Calculated properties

r2SCAN+U predicts that VCu2O4 in I41/amd has a calculated E_gap of 0.00 eV.
PBEsol gives Zn2Be11Pd13 in Cmmm a calculated E_gap of 0.00 eV.
r2SCAN predicts that the VAl2O4 (001) surface in Imma has a valence band maximum below the vacuum level of 5.73 eV.
r2SCAN gives NiMo3Si4 in R3 a crystallographic density Dx of 6.99 g/cm^3, an atomization energy per atom of 5.35 eV/atom and a total density of states (TDOS) at EF of 0.467 per eV per atom.
r2SCAN+U gives NiPb2F6 in I4/mmm a ΔEf of -2.49 eV/atom.
r2SCAN gives Mg3GdN3 in P63/mmc a B0 of 127 GPa.
r2SCAN gives Pt5GeSb in P4/mmm a magnetic moment of 0.00 μ_B/atom.
r2SCAN+rVV10 gives Ag3TaTe2Se2 in F-43m a modulus of rigidity (G) of 10 GPa and a Young's modulus of 27 GPa.
r2SCAN gives the WTi4Ge3 (001) surface in I4/mcm a surface energy of 1.99 J/m2.
r2SCAN gives the AlNb3Zr2GeSi2 (010) surface in Pnma a r2SCAN-calculated energy of nondissociative adsorption of CH4 of -0.10 eV.
r2SCAN predicts that SnBe2SiAs4 in Pc has a V/N of 20.6 A^3/atom.
r2SCAN gives the Pb2Ir3Fe3Mn2Ti8 (001) surface in I4/mmm (remark: on (001), next to Mn and Ti) an energy of dissociatively adsorbed H2 with adjacent fragments, using the r²SCAN functional of 0.53 eV.
r2SCAN gives Ta12Na5N20 in C2/m a V/N of 11.9 A^3/atom.
r2SCAN gives YSc2CdN in P4/mmm a V/N of 19.3 A^3/atom.
r2SCAN predicts that the (0001) surface of Mg2PtSi in P63/mmc has a surface energy of 0.90 J/m2.
r2SCAN+rVV10 gives VRuO2F6 in Amm2 a maximum atomic magnetic moment μ_max of 1.42 Bohr magnetons, a magnetization of 0.00 T and a ferromagnetic stabilization energy relative to the lowest competing magnetic order of -56 meV per magnetic atom.
r2SCAN+U, scaled to measurement predicts that kotoite (magnesium orthoborate) has a r²SCAN+U emission energy Eem of Mn²⁺ of 1.82 eV.
a learned potential, on slabs that it relaxed and DFT didn't predicts that SnGa2ZnAs4 in I-42m has an area-weighted surface energy of the Wulff shape (MLIP-relaxed slabs, no DFT relaxation) of 0.86 J/m2, an area fraction of the dominant facet family in the Wulff shape (MLIP-relaxed slabs, no DFT relaxation) of 51 %, a flatness of the equilibrium crystal shape from slabs relaxed with a machine-learning potential rather than DFT of 1.02, an elongation of the Wulff polyhedron based on surface slabs relaxed by a machine-learned force field instead of DFT of 1 and a sphericity of the equilibrium crystal shape from slabs relaxed with a machine-learning potential rather than DFT of 0.93.
RPBE gives telluropalladinite (Pd9Te4) a RPBE adsorption energy of H of -0.24 eV.
r2SCAN gives Fe2P-type Pt2Ge a modulus of rigidity (G) of 34 GPa and a Young's modulus of 97 GPa.
r2SCAN predicts that the RuNbSb half-Heusler (100) surface has a surface energy of 2.20 J/m2.
r2SCAN gives Ti6Au2N5 in P4/mmm (remark: the magnetic order is undecided) a maximum atomic magnetic moment μ_max of 0.89 Bohr magnetons, a magnetization of 0.00 T, an abs((N_↑ − N_↓)/(N_↑ + N_↓)) at EF of 0.00 % and a ferromagnetic stabilization energy relative to the lowest competing magnetic order of -2 meV per magnetic atom.
the study of adsorption in HSE06 (starting from r2SCAN's structures) predicts that the V3Cr2Sc3Co4O16 (100) surface in P21 (slab: large) has a HSE06 adsorption energy of CO of -1.29 eV.
r2SCAN predicts that Cs4BeAl3Ti3O16As in P1 has a magnetic moment of 0.00 μ_B/atom.
HSE06 gives Sr12Ga14O33 in P1 a V/N of 17.1 A^3/atom.
HSE06 gives lithium permanganate in Cmcm a calculated minimum direct band gap of 2.70 eV.
r2SCAN predicts that the Mo3W3Zr4Si2 (10-12) surface in P-6m2 has a surface energy of 2.58 J/m2.
r2SCAN+rVV10 gives the GaRu2P (110) surface in P21 a surface energy of 2.18 J/m2.
r2SCAN predicts that CuGe2 in Fm-3m has a ΔEf of 0.21 eV/atom.
r2SCAN predicts that Mo6NdAs2S6 in R-3 has a modulus of rigidity (G) of 41 GPa and a Young's modulus of 105 GPa.
r2SCAN gives SnMgI4 in P2/m a modulus of rigidity (G) of 6 GPa and a Young's modulus of 15 GPa.
r2SCAN predicts that Ge2Nb3Te5 in Pm-3m (remark: the magnetic order is undecided) has a magnetic moment of 0.20 μ_B/atom.